Computed values

1. diamond cubic silicon, boron–tellurium defect pair (BSi–TeSi), ground-state structure at each charge state q: HSE06 transition level above the valence band top at a hydrostatic volume change of -1.5% (+1/0) 1.030 eV, transition level above the valence band top at a hydrostatic volume change of +1.5% (+1/0) 1.054 eV, transition level above the valence band top at -1% strain under uniaxial stress along [110] in the most favourable orientation (+1/0) 0.956 eV, transition level above the valence band top at +1% strain under uniaxial stress along [110] in the most favourable orientation (+1/0) 0.993 eV
2. 4H-silicon carbide, boron–boron defect pair (BC–BSi), ground-state structure at each charge state q: HSE06 (remark: the pair may not be bound; not checked against measurements) transition level above the valence band top at a hydrostatic volume change of -1.5% (-1/-2) 1.801 eV, transition level above the valence band top at a hydrostatic volume change of +1.5% (-1/-2) 1.783 eV, transition level above the valence band top at -2% biaxial strain in the (001) plane (-1/-2) 1.778 eV, transition level above the valence band top at +2% biaxial strain in the (001) plane (-1/-2) 1.667 eV, transition level above the valence band top at -1% strain under uniaxial stress along [100] in the most favourable orientation (-1/-2) 1.744 eV, transition level above the valence band top at +1% strain under uniaxial stress along [100] in the most favourable orientation (-1/-2) 1.759 eV
3. wurtzite gallium(III) nitride (P6₃mc), oxygen–vacancy defect pair (ON–VGa), ground-state structure at each charge state q: HSE06 (remark: not checked against measurements) transition level above the valence band top at a hydrostatic volume change of -1.5% (-1/-2) 1.887 eV, transition level above the valence band top at a hydrostatic volume change of +1.5% (-1/-2) 1.869 eV, transition level above the valence band top at -2% biaxial strain in the (001) plane (-1/-2) 1.871 eV, transition level above the valence band top at +2% biaxial strain in the (001) plane (-1/-2) 1.742 eV, transition level above the valence band top at -1% strain under uniaxial stress along [100] in the most favourable orientation (-1/-2) 1.856 eV, transition level above the valence band top at +1% strain under uniaxial stress along [100] in the most favourable orientation (-1/-2) 1.854 eV
4. monoclinic hafnia, silver on the hafnium site (AgHf), ground-state structure at each charge state q: HSE06 (remark: the supercell may bias an open shell's anisotropy; not checked against measurements) transition level above the valence band top at a hydrostatic volume change of -1.5% (-2/-3) 3.062 eV, transition level above the valence band top at a hydrostatic volume change of +1.5% (-2/-3) 2.850 eV, transition level above the valence band top at -2% biaxial strain in the (001) plane (-2/-3) 3.110 eV, transition level above the valence band top at +2% biaxial strain in the (001) plane (-2/-3) 2.763 eV, transition level above the valence band top at -1% strain under uniaxial stress along [100] (-2/-3) 3.033 eV, transition level above the valence band top at +1% strain under uniaxial stress along [100] (-2/-3) 2.870 eV
5. C (carbon) (Fd3̄m), arsenic–magnesium defect pair (AsC–MgC), ground-state structure at each charge state q: HSE06 transition level above the valence band top at a hydrostatic volume change of -1.5% (+1/0) 2.485 eV, transition level above the valence band top at a hydrostatic volume change of +1.5% (+1/0) 2.358 eV, transition level above the valence band top at -2% biaxial strain in the (001) plane in the most favourable orientation (+1/0) 2.420 eV, transition level above the valence band top at +2% biaxial strain in the (001) plane in the most favourable orientation (+1/0) 2.013 eV, transition level above the valence band top at -1% strain under uniaxial stress along [110] in the most favourable orientation (+1/0) 2.433 eV, transition level above the valence band top at +1% strain under uniaxial stress along [110] in the most favourable orientation (+1/0) 2.344 eV
6. β-silicon nitride, tantalum in an interstitial position (Taᵢ), ground-state structure at each charge state q: HSE06 (remark: the supercell may bias an open shell's anisotropy; not checked against measurements) transition level above the valence band top at a hydrostatic volume change of -1.5% (+1/0) 3.738 eV, transition level above the valence band top at a hydrostatic volume change of +1.5% (+1/0) 3.729 eV, transition level above the valence band top at -2% biaxial strain in the (001) plane (+1/0) 3.530 eV, transition level above the valence band top at +2% biaxial strain in the (001) plane (+1/0) 3.915 eV, transition level above the valence band top at -1% strain under uniaxial stress along [100] in the most favourable orientation (+1/0) 3.731 eV, transition level above the valence band top at +1% strain under uniaxial stress along [100] in the most favourable orientation (+1/0) 3.803 eV
7. corundum (aluminum oxide), fluorine–vacancy defect pair (FO–VAl), ground-state structure at each charge state q: HSE06 (remark: the supercell may bias an open shell's anisotropy; not checked against measurements) transition level above the valence band top at a hydrostatic volume change of -1.5% (0/-1) 1.549 eV, transition level above the valence band top at a hydrostatic volume change of +1.5% (0/-1) 1.554 eV, transition level above the valence band top at -2% biaxial strain in the (001) plane (0/-1) 1.481 eV, transition level above the valence band top at +2% biaxial strain in the (001) plane (0/-1) 1.399 eV, transition level above the valence band top at -1% strain under uniaxial stress along [100] in the most favourable orientation (0/-1) 1.552 eV, transition level above the valence band top at +1% strain under uniaxial stress along [100] in the most favourable orientation (0/-1) 1.538 eV
8. HfZrO4 (Pc), Al on Zr's site next to a vacancy of O, an ordered alloy, in its lowest form at each charge: HSE06 (remark: the supercell may bias an open shell's anisotropy; its two charges lie on unlike sites or axes; not checked against measurements) transition level above the valence band top at a hydrostatic volume change of -1.5% (+1/0) 3.950 eV, transition level above the valence band top at a hydrostatic volume change of +1.5% (+1/0) 4.230 eV, transition level above the valence band top at -2% biaxial strain in the (001) plane (+1/0) 3.991 eV, transition level above the valence band top at +2% biaxial strain in the (001) plane (+1/0) 4.232 eV, transition level above the valence band top at -1% strain under uniaxial stress along [100] (+1/0) 4.057 eV, transition level above the valence band top at +1% strain under uniaxial stress along [100] (+1/0) 4.121 eV
9. periclase (magnesia), fluorine–nitrogen defect pair (FO–NO), ground-state structure at each charge state q: HSE06 (remark: the supercell may bias an open shell's anisotropy; not checked against measurements) transition level above the valence band top at a hydrostatic volume change of -1.5% (+1/0) 1.993 eV, transition level above the valence band top at a hydrostatic volume change of +1.5% (+1/0) 1.984 eV, transition level above the valence band top at -2% biaxial strain in the (001) plane in the most favourable orientation (+1/0) 1.952 eV, transition level above the valence band top at +2% biaxial strain in the (001) plane in the most favourable orientation (+1/0) 1.957 eV, transition level above the valence band top at -1% strain under uniaxial stress along [110] in the most favourable orientation (+1/0) 1.980 eV, transition level above the valence band top at +1% strain under uniaxial stress along [110] in the most favourable orientation (+1/0) 1.968 eV
10. diamond-cubic germanium (Fd3̄m), substitutional chromium dopant (CrGe), ground-state structure at each charge state q: HSE06 transition level above the valence band top at a hydrostatic volume change of -1.5% (0/-1) 0.391 eV, transition level above the valence band top at a hydrostatic volume change of +1.5% (0/-1) 0.384 eV, transition level above the valence band top at -2% biaxial strain in the (001) plane in the most favourable orientation (0/-1) 0.151 eV, transition level above the valence band top at +2% biaxial strain in the (001) plane in the most favourable orientation (0/-1) 0.131 eV, transition level above the valence band top at -1% strain under uniaxial stress along [110] in the most favourable orientation (0/-1) 0.294 eV, transition level above the valence band top at +1% strain under uniaxial stress along [110] in the most favourable orientation (0/-1) 0.279 eV
11. monoclinic Ga2O3, technetium replacing gallium, in its lowest form at each charge: HSE06 (remark: the supercell may bias an open shell's anisotropy; not checked against measurements) transition level above the valence band top at a hydrostatic volume change of -1.5% (+2/+1) 0.865 eV, transition level above the valence band top at a hydrostatic volume change of +1.5% (+2/+1) 0.860 eV, transition level above the valence band top at -2% biaxial strain in the (001) plane (+2/+1) 0.906 eV, transition level above the valence band top at +2% biaxial strain in the (001) plane (+2/+1) 0.743 eV, transition level above the valence band top at -1% strain under uniaxial stress along [100] (+2/+1) 0.883 eV, transition level above the valence band top at +1% strain under uniaxial stress along [100] (+2/+1) 0.840 eV
12. wurtzite aluminum nitride, boron on the aluminum site (BAl), ground-state structure at each charge state q: HSE06 (remark: not checked against measurements) transition level above the valence band top at a hydrostatic volume change of -1.5% (+1/0) 0.394 eV, transition level above the valence band top at a hydrostatic volume change of +1.5% (+1/0) 0.616 eV, transition level above the valence band top at -2% biaxial strain in the (001) plane (+1/0) 0.417 eV, transition level above the valence band top at +2% biaxial strain in the (001) plane (+1/0) 0.618 eV, transition level above the valence band top at -1% strain under uniaxial stress along [100] in the most favourable orientation (+1/0) 0.541 eV, transition level above the valence band top at +1% strain under uniaxial stress along [100] in the most favourable orientation (+1/0) 0.549 eV
13. zinc-blende SiGe, platinum on the silicon site (PtSi), atomically ordered alloy, global-minimum geometry for each charge state q: HSE06 (remark: the same atoms are lower as another defect; the spin is unsure; not checked against measurements) transition level above the valence band top at a hydrostatic volume change of -1.5% (0/-1) 0.775 eV, transition level above the valence band top at a hydrostatic volume change of +1.5% (0/-1) 0.765 eV, transition level above the valence band top at -2% biaxial strain in the (001) plane in the most favourable orientation (0/-1) 0.798 eV, transition level above the valence band top at +2% biaxial strain in the (001) plane in the most favourable orientation (0/-1) 0.509 eV, transition level above the valence band top at -1% strain under uniaxial stress along [110] in the most favourable orientation (0/-1) 0.725 eV, transition level above the valence band top at +1% strain under uniaxial stress along [110] in the most favourable orientation (0/-1) 0.699 eV
14. α-quartz silicon dioxide (P3₂21), beryllium on the silicon site (BeSi), ground-state structure at each charge state q: HSE06 (remark: the spin is unsure; the supercell may bias an open shell's anisotropy; depends on the cell's size; not checked against measurements) transition level above the valence band top at a hydrostatic volume change of -1.5% (0/-1) 2.245 eV, transition level above the valence band top at a hydrostatic volume change of +1.5% (0/-1) 2.258 eV, transition level above the valence band top at -2% biaxial strain in the (001) plane (0/-1) 2.179 eV, transition level above the valence band top at +2% biaxial strain in the (001) plane (0/-1) 2.281 eV, transition level above the valence band top at -1% strain under uniaxial stress along [100] in the most favourable orientation (0/-1) 2.266 eV, transition level above the valence band top at +1% strain under uniaxial stress along [100] in the most favourable orientation (0/-1) 2.273 eV
15. sinoite (disilicon dinitride oxide), aluminum on the silicon site (AlSi), ground-state structure at each charge state q: HSE06 (remark: the supercell may bias an open shell's anisotropy; not checked against measurements) transition level above the valence band top at a hydrostatic volume change of -1.5% (0/-1) 0.792 eV, transition level above the valence band top at a hydrostatic volume change of +1.5% (0/-1) 0.737 eV, transition level above the valence band top at -2% biaxial strain in the (001) plane (0/-1) 0.891 eV, transition level above the valence band top at +2% biaxial strain in the (001) plane (0/-1) 0.706 eV, transition level above the valence band top at -1% strain under uniaxial stress along [100] (0/-1) 0.783 eV, transition level above the valence band top at +1% strain under uniaxial stress along [100] (0/-1) 0.740 eV
16. wurtzite zinc(II) oxide (P6₃mc), copper–lithium defect pair (CuZn–LiZn), ground-state structure at each charge state q: HSE06 (remark: not checked against measurements) transition level above the valence band top at a hydrostatic volume change of -1.5% (0/-1) 0.696 eV, transition level above the valence band top at a hydrostatic volume change of +1.5% (0/-1) 0.700 eV, transition level above the valence band top at -2% biaxial strain in the (001) plane (0/-1) 0.690 eV, transition level above the valence band top at +2% biaxial strain in the (001) plane (0/-1) 0.711 eV, transition level above the valence band top at -1% strain under uniaxial stress along [100] in the most favourable orientation (0/-1) 0.693 eV, transition level above the valence band top at +1% strain under uniaxial stress along [100] in the most favourable orientation (0/-1) 0.693 eV